1. NbVN2 [Pmm2], (001) biaxial strain, ε = +0.75%: GGA-PBEsol calculated band gap 0.00 eV
2. KLaZr2O6 [I-42m]: HSE06@PBE calculated band gap 5.64 eV
3. W2CO [P-6m2], in the unit cell of Nb2CO: GGA-PBEsol calculated band gap 0.00 eV
4. Sc2InGaO6 [R3], (0001) biaxial strain, ε = +0.5%: PW91 calculated band gap 3.05 eV